Calculated properties

Formula, Functional, Result
SrTl(100)/LaYO3(100), r2SCAN+rVV10, shortest film–substrate distance 2.51 angstrom; interfacial dipole shift 0.98 eV
Pm-3m NbRh3(110) on Pm-3m Ca3PN(110), r2SCAN+rVV10, shortest film–substrate distance 2.16 angstrom; interfacial dipole shift 2.93 eV
ZrB2(10-11)/SnTe(110), r2SCAN+rVV10, shortest film–substrate distance 2.25 angstrom; interfacial dipole shift -0.58 eV
Ti(0001)/Sb2TeSe2(0001), r2SCAN+rVV10, shortest film–substrate distance 2.60 angstrom
Nb3Pt(110)/cubic ZnS(110), r2SCAN+rVV10, shortest film–substrate distance 2.40 angstrom; interfacial dipole shift -0.77 eV
TiN(100)/Ir2P(100), r2SCAN+rVV10, shortest film–substrate distance 2.17 angstrom; work function difference (TiN minus Ir2P) -2.30 eV
ZrN(100)/Gd3NbO7(010), r2SCAN+rVV10, shortest film–substrate distance 1.96 angstrom; interfacial dipole shift -1.23 eV
Al(111)/Ag2SeO4(001), r2SCAN+rVV10, shortest film–substrate distance 1.76 angstrom; interfacial dipole shift -1.70 eV